Simulation summary

PBEsol+SOC gives Mg2FeIr4Ge3 (space group P-4m2) an electronic DOS in a window of about ±0.2 eV centered on the Fermi energy of 0.515 states/eV per atom, a largest atomic spin magnetic moment of 2.674 μB and a largest magnitude of the atomic orbital moment μL of 0.114 μB.

HSE gives Mg2RhAl3 (space group R-3m) (at p = 5 GPa) an electronic DOS in a window of about ±0.2 eV centered on the Fermi energy of 0.263 states/eV per atom.

DFT-LDA predicts that Nb3MoRu2 (space group P4/mmm) (+2% biaxial strain in the (001) plane) (remark: doubtful) has an electronic DOS in a window of about ±0.2 eV centered on the Fermi energy of 0.850 states/eV per atom.

GGA-PBEsol predicts that HfMnC (space group P-62m) (-2.4% biaxial strain in the (0001) plane) has an electronic DOS in a window of about ±0.2 eV centered on the Fermi energy of 0.719 states/eV per atom, an energy relative to the unstrained structure of 23.98 meV atom⁻¹ and an avg. in-plane stress (+ = tension) of -14.19 GPa.

HSE gives TiCuSi (space group P63/mmc) an electronic DOS in a window of about ±0.2 eV centered on the Fermi energy of 0.295 states/eV per atom, an arithmetic mean of the Voigt and Reuss shear moduli of 89.51 GPa, a modulus of elasticity (Hill average) of 225.8 GPa, an elastic modulus C11 of 298.3 GPa, an elastic modulus C12 of 109.1 GPa and an elastic modulus C13 of 100.1 GPa.

DFT-LDA gives WNb2Ge2Si4 (space group C2/m) an electronic DOS in a window of about ±0.2 eV centered on the Fermi energy of 0.276 states/eV per atom.

rVV10 predicts that SbAlB2P4 (space group P3m1) (constrained to the GaAlB2P4 lattice) has an electronic DOS in a window of about ±0.2 eV centered on the Fermi energy of 0.472 states/eV per atom.

r²SCAN predicts that Nb8Fe (space group Fmmm) (at 8 GPa) has an electronic DOS in a window of about ±0.2 eV centered on the Fermi energy of 0.917 states/eV per atom.

GGA-PBEsol gives Hf4Mo (space group Fmmm) an electronic DOS in a window of about ±0.2 eV centered on the Fermi energy of 1.387 states/eV per atom and a relative energy vs. the R-3m polymorph of 91.14 meV atom⁻¹.

TM gives Ca2CoPtN (space group P4/mmm) an electronic DOS in a window of about ±0.2 eV centered on the Fermi energy of 0.442 states/eV per atom.

DFT-LDA predicts that LaHgGa2Al4 (space group P4/mmm) has an electronic DOS in a window of about ±0.2 eV centered on the Fermi energy of 0.339 states/eV per atom.

mBEEF gives In3PbBi (space group P21/m) (remark: doubtful) an electronic DOS in a window of about ±0.2 eV centered on the Fermi energy of 0.368 states/eV per atom.

HSE gives Mg6BiSbN (space group F-43m) (+2% isotropic strain within the (001) plane) an electronic DOS in a window of about ±0.2 eV centered on the Fermi energy of 0.313 states/eV per atom.

r²SCAN predicts that FeCo3 (space group P4/mmm) has an electronic DOS in a window of about ±0.2 eV centered on the Fermi energy of 0.657 states/eV per atom, a degree of spin polarisation around EF of -58.96 % and a largest atomic spin magnetic moment of 2.955 μB.

DFT-LDA predicts that Sc5SiTe4 (space group I4/m) (+1.5% isotropic strain within the (001) plane) has an electronic DOS in a window of about ±0.2 eV centered on the Fermi energy of 0.639 states/eV per atom.

vdW-DF2 gives Cu2Ag (space group I4/mmm) an electronic DOS in a window of about ±0.2 eV centered on the Fermi energy of 0.267 states/eV per atom and a mean carrier speed at the Fermi energy of 10.86 10⁵ m/s.